First-principles data

Calculations on the (001) surface of ScAsO3 in Pnma with DFT-r2SCAN yield an ionization potential of 5.67 eV.

Calculations on the beta-gallium oxide hydroxide (010) surface with DFT-r2SCAN yield an ionization potential of 5.51 eV.